Calculated properties

* Mg-Cu-Zn compound Mg3CuZn2 (Cmcm): r2SCAN absolute value of the nuclear quadrupole coupling constant of zinc 12.0 MHz, highest-frequency Zn NQR line 3.59 MHz
* C14H21NO3Si (P-1): r2SCAN + SOC spin-splitting energy ΔE (VB) 0.00 meV, coefficient α of the SOC-induced valence-band spin splitting 0.00 eV Å, energy separation of the spin-split conduction bands 0.00 meV, coefficient α of the linear-in-k spin splitting in the conduction band 0.00 eV Å
* Sc6As2TeSe3 (C2/m): r2SCAN average Bader volume per Sc atom 11.6 Å^3, average Bader volume per As atom 30.5 Å^3, average Bader volume per Te atom 35.0 Å^3, average Bader volume per Se atom 30.2 Å^3
* Ca3ScRhO6 (R-3c): r2SCAN mh* (ab plane) 3.4 m_0, c-axis hole effective mass 1.3 m_0
* Y-Mn-Al compound Y6MnAl2 (P-62m): r2SCAN yttrium 4d density of states at the Fermi energy per eV per yttrium atom 0.62, manganese 3d density of states at the Fermi energy per eV per manganese atom 0.35, aluminum 3p density of states at the Fermi energy per eV per aluminum atom 0.35
* terbium iron germanide (TbFe2Ge2) (I4/mmm): r2SCAN reflectance at a wavelength of 450 nm 42 %, reflectance at a wavelength of 550 nm 45 %, reflectance at a wavelength of 633 nm 51 %, reflectance at a wavelength of 650 nm 52 %
* Sr-Ca-Al-Sn compound Sr3Ca2Al5Sn (P-6m2): r2SCAN interband ε2 averaged over 800–2500 nm 25
* calcium gallium germanide (CaGaGe) (P63/mmc): r2SCAN modulus of rigidity (G) 38.7 GPa, Young's modulus (Y) 93.9 GPa, Poisson's ratio ν 0.21, mass density 4.56 g cm⁻³, B 50.7 GPa, elastic anisotropy (universal index) 0.76
* zinc molybdenum fluoride (ZnMoF6) (C2/m): HSE06 magnitude of the largest Mo magnetic moment within atomic spheres 1.10 Bohr magnetons
* C5H7ClN2NiO4 (Pna21): r2SCAN+rVV10 bulk modulus B 27 GPa
* Ti-V-W compound TiVW (P3m1): r2SCAN N(EF) including spin-orbit coupling 0.90 per eV per atom, E_coh (SOC) 5.63 eV atom⁻¹
* KCuHfTe2S (Cmcm): r2SCAN+rVV10 absolute value of the nuclear quadrupole coupling constant of copper 15.0 MHz, highest-frequency Cu NQR line 8.22 MHz, electric field gradient (EFG) Vzz at hafnium nuclei -6.39 ×10²¹ V/m², ηQ(Hf) 0.01, absolute value of the nuclear quadrupole coupling constant of hafnium 521 MHz, highest-frequency Hf NQR line 112 MHz
* MgPtAgIn (F-43m): r2SCAN real part ε1 of the complex permittivity for 633 nm light -7.5, imaginary part of the dielectric function at 633 nm 4.6
* Ca-Pt-Ag-Al compound CaPtAgAl5 (Imm2): r2SCAN real part ε1 of the complex permittivity for 633 nm light 0.76, imaginary part of the dielectric function at 633 nm 23
* sodium manganese rhodium sulfide (Na2MnRh2S6) (C2/m): r2SCAN average Na Bader charge 0.86 e, average Mn Bader charge 1.36 e, average Rh Bader charge 0.64 e, average S Bader charge -0.73 e
* sodium lead bismuth chloride (NaPb2BiCl8) (P2/m): r2SCAN + SOC spin-splitting energy ΔE (VB) 0.00 meV, coefficient α of the SOC-induced valence-band spin splitting 0.00 eV Å, energy separation of the spin-split conduction bands 0.00 meV, coefficient α of the linear-in-k spin splitting in the conduction band 0.00 eV Å
* dysprosium molybdenum sulfide (DyMo6S8) (R-3): r2SCAN 400–700 nm absorption cross section per volume of a sphere in water in the small-particle limit 8.0 μm²/μm³, 700–1350 nm absorption cross section per volume of a sphere in water in the small-particle limit 1.1 μm²/μm³
* barium palladium platinum antimonide (Ba2Pd6PtSb) (C2/m): r2SCAN 5p orbital population per Ba atom (occupied states) 6.0, Ba 5p-band center vs. EF (occupied states) -13.21 eV, 4d orbital population per Pd atom (occupied states) 9.4, Pd 4d-band center vs. EF (occupied states) -2.53 eV, 5d orbital population per Pt atom (occupied states) 9.2, Pt 5d-band center vs. EF (occupied states) -2.33 eV
* francium neptunium bromide (FrNpBr6) (R-3m): r2SCAN+U formation energy per atom -1.5 eV atom⁻¹
* TlLaGeS4 (P21/m): r2SCAN+rVV10 4s orbital population per Ge atom (occupied states) 1.2, VBM-referenced center of mass of the occupied Ge 4s partial DOS -9.80 eV, 4p orbital population per Ge atom (occupied states) 2.2, 3p orbital population per S atom (occupied states) 4.6, VBM-referenced center of mass of the occupied S 3p partial DOS -1.87 eV
* La-Ni-Cu compound LaNi2Cu4 (I4/mmm): r2SCAN 400–700 nm absorption cross section per volume of a sphere in water in the small-particle limit 17 μm²/μm³, 700–1350 nm absorption cross section per volume of a sphere in water in the small-particle limit 5.0 μm²/μm³
* C15H13BrO5S (P-1): r2SCAN+rVV10 shifted to the HSE06 gap RI (long-wavelength limit) 1.79, optical dielectric constant 3.21, real refractive index (589 nm) 1.85, static electronic birefringence 0.306, birefringence at a wavelength of 589 nm 0.348, constringence 19
* Y6As3P2Te (C2/m): r2SCAN real part ε1 of the complex permittivity for 633 nm light 11, imaginary part of the dielectric function at 633 nm 7.4
* calcium nickel zinc arsenide (Ca3Ni2Zn2As4) (P-3m1): r2SCAN spin polarization of the current -12 %
* Li3Cr2C2O14P2 (P1): HSE06 calculated electronic band gap 0.9 eV
* V-Pd-Zn compound VPd14Zn (P4/mmm): r2SCAN net magnetization 0.0 μ_B/atom
* cesium aluminum hydride (Cs3AlH6) (Fm-3m): r2SCAN + SOC spin-splitting energy ΔE (VB) 0.00 meV, coefficient α of the SOC-induced valence-band spin splitting 0.00 eV Å, energy separation of the spin-split conduction bands 0.00 meV, coefficient α of the linear-in-k spin splitting in the conduction band 0.00 eV Å
* cubic BaFeO3 (Pm-3m): r2SCAN+U (remark: metallic, and in good metals electrons carry most of the heat) B/G ratio 1.58, vl 6.54 km/s, shear-wave speed cs 3.84 km/s, mean sound velocity vm 4.25 km/s, Debye temperature 546 K, amorphous limit of the lattice thermal conductivity 1.5 W/m·K
* Co-Ir compound CoIr2 (P-3m1): r2SCAN N(EF) including spin-orbit coupling 1.11 per eV per atom, E_coh (SOC) 5.77 eV atom⁻¹
* BaAuSe2O6 (C2/c): HSE06 magnitude of the largest Au magnetic moment within atomic spheres 0.51 Bohr magnetons, magnitude of the largest O magnetic moment within atomic spheres 0.10 Bohr magnetons
* Mg2PSe (Cmmm): r2SCAN elastic modulus c11 118 GPa, elastic modulus c12 19.1 GPa, elastic modulus c13 40.7 GPa, elastic modulus c22 108 GPa, elastic modulus c23 40.7 GPa, elastic modulus c33 105 GPa
* L10 AlMn: r2SCAN bulk modulus B 97 GPa